Calculated properties

Task: estimate the hybrid DFT (HSE06) result for a Zn atom (bonded to 3 O at 1.94 to 2.10 Å and 1 Zn at 2.61 Å; 1.7 Å from the defect's centre; 2.6 Å into the amorphous InGaZn4O7 from the interface) at an O vacancy (charge 0; 2.7 Å into the amorphous InGaZn4O7 from the interface) in a stack of a-HfO2-coated a-InGaZn4O7 (remark: one small model of the interface).
Answer: zinc partial atomic charge (IAO scheme, ground state) 1.34 e

Task: estimate the hybrid DFT (HSE06) result for an O vacancy near the interface of SiO2 on Si0.75Ge0.25(110) strained to Si (3.4 Å into the amorphous SiO2 from interface 2, at a site bonded to 2 Si) (remark: one site in one model; the carrier is trapped on other atoms nearby; its rebonding leaves an atom further out short of a bond; this method missed its lab check).
Answer: spacing of the (q/q−1) and (q+1/q) charge transition levels, U_eff = ε(q/q−1) − ε(q+1/q), at q = +1 -1.21 eV

Q: What does PBE0-D3(BJ)/SMD//B3LYP-D4 give for the aqueous cleavage of the Si-Sb bond of SiF3-SbH2 (a cluster model of antimony-doped silicon) by water (3 further explicit waters, in pure water, associative path) (remark: this method missed its lab check)?
A: The Gibbs energy of activation at 25 °C taken as the largest increase from the reactants or any preceding minimum is 62.2 kJ/mol and the decadic logarithm of the Eyring–Polanyi rate per bond in s⁻¹ at 25 °C in neat water is 1.9.

Task: estimate the r²SCAN+rVV10 result for the etch step *TaOF + *F → TaOF2(g) (the Ta is an adatom, and takes F from the terrace) on Ta(110) with its terrace covered by 3.3 F per nm² (in-plane supercell area: 1.23 nm2) (remark: not checked against measurements; its electronic state is in doubt).
Answer: E_TS − E_products(ads) 0.03 eV

Q: What does ωB97M-V/SMD//B3LYP-D4 with 12 explicit outer waters give for aqueous [Ti(C2O4)3]²⁻ (octahedral, singlet, ligand bound by 6 carboxyl O; ligand, in any protonation state: oxalate)?
A: The intrinsic atomic orbital charge summed over the explicit outer waters is -0.35 e.

Q: What does RPBE give for diffusion of silicon along a Σ7 (321)[-111] symmetrical tilt grain boundary in face-centered cubic aluminum (remark: the same calculation in r2SCAN missed its lab check)?
A: The Si_Al–V_Al pair migration barrier along [-111] is 0.50 eV, the Si_Al–V_Al pair migration barrier along [1-45] is 0.50 eV, the migration energy of the Si interstitial or interstitialcy along [-111] is 0.79 eV and the migration energy of the Si interstitial or interstitialcy along [1-45] is 0.79 eV.

Task: estimate the DFT (r2SCAN) result for a Zn atom (bonded to 4 O; 3.79 Å from the defect) at an O vacancy holding one H (charge +1; as H on metal; the missing O was bonded to 2 Ga and 1 Zn; nearest metals Ga at 1.8 Å, Ga at 2.2 Å, Zn at 2.4 Å, Ga at 2.9 Å and Ga at 3.1 Å) in amorphous gallium zinc oxide with an atomic Ga:Zn ratio of 5:1 (remark: not checked against measurements; a learned potential made the glass; without the cell's charged background, about 0.2 eV higher per unit of positive charge; with the core hole its sign may differ).
Answer: initial-state chemical shift of the Zn 1s binding energy from its mean in the defect-free film 0.09 eV and initial-state ΔBE(Zn 1s) vs. the same atom without the defect -0.26 eV

Task: estimate the optB88-vdW//rev-vdW-DF2 result for SiH2Cl2(ads) → SiHCl2(ads) + H(ads) on WSi2(112) (tetragonal, Si termination, W precoverage 18.5 nm⁻²) (periodic surface cell of 1.24 square nanometres) (remark: the same calculation in rev-vdW-DF2 missed its lab check on clean surfaces' barriers; the surface itself rearranges; an adsorbed state may be short-lived; it may split as it lands; the layer is metastable; only an estimate, as no saddle converged; a reactant or product has no intact minimum; further bonds break past the saddle).
Answer: activation energy from the adsorbed reactant 0.12 eV

Q: What does rev-vdW-DF2 give for adsorbed IrH(CO)4 on Ir(111) with preadsorbed CO at 5.8 per nm² (periodic surface cell of 1.03 square nanometres) (remark: the layer rearranges into a higher form than its reference, and a lower one may exist; an adsorbed state may be short-lived; it may split as it lands)?
A: The nearest-neighbour distance from adsorbate Ir to surface Ir is 2.77 Å, the shortest C-Ir distance (adsorbate C, surface Ir) is 1.96 Å, the shortest H-Ir distance (adsorbate H, surface Ir) is 1.72 Å, the longest intra-adsorbate Ir-C bond length is 2.18 Å, the longest intra-adsorbate C-O bond length is 1.18 Å and the intramolecular Ir–H bond length of the adsorbed species is 1.81 Å.

Q: What does ωB97X-D3(BJ) give for the exit-channel complex of the gas-phase HfF4 + SiCl3 → HfF3 + SiCl3F abstraction (doublet spin state)?
A: The entropy change from the isolated reactants at 298 K and 1 bar is -155.3 J/(mol K), the Hf–Cl bond length for the shorter additional bond between the two reactants is 2.54 Å, the Mayer bond order of the shorter additional Hf-Cl bond between the two reactants is 0.61, the d(Hf–Cl) of the longer extra bond linking the two reactants is 2.80 Å, the bond order (Mayer) of the longer extra hafnium–chlorine bond joining the two reactants is 0.28 and the Hirshfeld partial charge summed over the first reactant's atoms is -0.13 e.

Task: estimate the DFT (r2SCAN) result for a nearest-neighbor La_Al–V_O pair in alpha-Al2O3 [R-3c, no. 167] (overall spin moment 1 μB when the defect charge is +3, 0 μB when it is +2) (remark: one charge would lose its carrier to a band; this method missed its lab check).
Answer: charge-state transition level (+2/+3) referenced to the VBM -0.41 eV and charge-state transition level (+2/+3) under the CBM 7.56 eV

Task: estimate the ωB97X-D3(BJ) result for the saddle point for the gas-phase CuI + SiH2Cl2 → Cu(SiHCl2) + HI silylation reaction (singlet reaction channel).
Answer: interatomic distance R(H-I) of the incipient bond 2.18 Å and Mayer bond order between the bond-forming H and I atoms 0.26

Q: What does r²SCAN ΔSCF on r²SCAN+rVV10 geometries give for a Hf atom (bonded to 4 Cl, and to 2 O of the surface) of intact adsorbed HfCl4 on Si(111) with OH chemisorbed on all top-layer Si atoms, one per atom (adsorbed at an areal density of 0.87/nm²) (remark: its lab check passed, but had no case like this; an idealized termination; its calibration, in a metal, may not carry over; less sure, as electrons probably drifted into a level that the hole pulls down; less sure for a transition metal in a compound)?
A: The BE(Hf 4f7/2) relative to E_vac of the surface prior to adsorption (single-line experimental calibration) is 21.86 eV.

Q: What does rev-vdW-DF2//r²SCAN+rVV10 give for the reaction PH3(g) → PH2* + H* (dissociative adsorption; PH2 goes to the In rest atom and H to the In adatom) at an adatom and the nearest rest atom (bare In and bare In) on InN (0001) surface, 2×2, In adatoms, otherwise adsorbate-free (1.30 nm² simulation cell) (remark: not checked against measurements; its electronic state is in doubt; the surface has already gained unpaired spins)?
A: The reactant adsorption energy (negative if bound) is -0.79 eV.

Q: What does DD-PBE0 on HSE06 geometries give for a nearest-neighbor Mg_Hf–Ta_Hf pair in monoclinic HfO2 [P21/c, no. 14] (charge 0, spin 1/2, about C1 symmetry, nucleus: O with 3 Hf at 2.04 to 2.18 Å, 2.73 Å from the atom with the most spin) (remark: this charge is never the stable one)?
A: The ¹⁷O Fermi contact term is -9.36 MHz, the axial component of the ¹⁷O hyperfine tensor, (A∥ − A_iso)/2 is -8.07 MHz, the quadrupolar coupling constant χ of oxygen-17 is 1.28 MHz and the net unpaired spin inside the atomic Voronoi polyhedron is 0.045 electrons.

Q: What does r²SCAN-D4/SMD//B3LYP-D4 with 12 explicit outer waters give for the aqueous half-reaction [As(HPO4)(OH)4]⁻ + 2 e⁻ ⇌ [AsO(PO4)(OH)]³⁻ + 2 H2O (ligand, in any protonation state: phosphate) (remark: the method's mean absolute error on like measurements is 0.30 V)?
A: The standard reduction potential vs. SHE is 0.11 V.